We ran HISS on CrFe2Pd2 [I4/mmm] (remark: doubtful: the cell isn't fully relaxed) and found that its volume is 15.4 Å³/atom.